Formula & Space group & Theory & Result \\
\hline
Dy1 O7 Si2 Tb1 & C2, #5 & r²SCAN & minimum Si–O interatomic distance 1.62 angstrom; minimum Dy–O interatomic distance 2.25 angstrom; minimum Tb–O interatomic distance 2.26 angstrom \\
Mn1 O6 Pr2 Zn1 & C2/m, #12 & r2SCAN+U & minimum Mn–O interatomic distance 1.90 angstrom; minimum Zn–O interatomic distance 2.04 angstrom; minimum Pr–O interatomic distance 2.38 angstrom \\
Br6 Np1 Se4 & P-1, #2 & r2SCAN+rVV10 & nearest-neighbour spacing d(Se–Se) 2.32 angstrom; minimum Np–Br interatomic distance 2.73 angstrom \\
C1 Cr1 K3 O7 P1 & P21/m, #11 & r2SCAN+U & minimum C–O interatomic distance 1.28 angstrom; minimum P–O interatomic distance 1.52 angstrom; minimum Cr–O interatomic distance 2.02 angstrom; minimum K–O interatomic distance 2.58 angstrom \\
Ge1 La1 N1 Ni1 & P4/nmm, #129 & r²SCAN & minimum Ge–N interatomic distance 1.92 angstrom; minimum Ni–Ge interatomic distance 2.33 angstrom; minimum La–N interatomic distance 2.43 angstrom \\
Ba4BiI5 & Immm & r2SCAN+rVV10 & minimum Ba–I interatomic distance 3.43 angstrom; minimum Ba–Bi interatomic distance 3.46 angstrom \\
Mg14 Ni1 O16 V1 & P4/mmm, #123 & r2SCAN+U & minimum Mg–O interatomic distance 2.06 angstrom; minimum Ni–O interatomic distance 2.11 angstrom; minimum V–O interatomic distance 2.11 angstrom \\
Mo3 S2 Se2 Te2 & P3m1, #156 & r2SCAN+rVV10 & minimum Mo–S interatomic distance 2.44 angstrom; minimum Mo–Se interatomic distance 2.53 angstrom; minimum Mo–Te interatomic distance 2.69 angstrom \\
Ru2Ga & I4/mmm & r²SCAN & nearest-neighbour spacing d(Ru–Ru) 2.58 angstrom; minimum Ru–Ga interatomic distance 2.71 angstrom \\
In1 Sb1 Zn1 & Pnma, #62 & r2SCAN+rVV10 & minimum Zn–Sb interatomic distance 2.67 angstrom; minimum Zn–In interatomic distance 3.16 angstrom \\
Y2NiPdC & P4/mmm & r²SCAN & minimum Ni–C interatomic distance 1.80 angstrom; minimum Y–C interatomic distance 2.48 angstrom; minimum Y–Pd interatomic distance 3.07 angstrom \\
IrZn7 & Fm-3m & r²SCAN & minimum Ir–Zn interatomic distance 2.69 angstrom; nearest-neighbour spacing d(Zn–Zn) 2.69 angstrom \\
Ge2 Mn3 Sn1 & P6/mmm, #191 & r²SCAN & minimum Mn–Ge interatomic distance 2.54 angstrom; minimum Mn–Sn interatomic distance 2.72 angstrom \\
Li5RhO5 & C2/m & r²SCAN & minimum Li–O interatomic distance 1.93 angstrom; minimum Rh–O interatomic distance 1.94 angstrom \\
Al1 Cl6 Na1 Rb2 & Fm-3m, #225 & r2SCAN+rVV10 & minimum Al–Cl interatomic distance 2.33 angstrom; minimum Na–Cl interatomic distance 2.68 angstrom; minimum Rb–Cl interatomic distance 3.55 angstrom \\
Ba1 Ge1 Ir1 Zn2 & P4/mmm, #123 & r²SCAN & minimum Ir–Ge interatomic distance 2.36 angstrom; minimum Ir–Zn interatomic distance 2.45 angstrom; minimum Ba–Zn interatomic distance 3.40 angstrom \\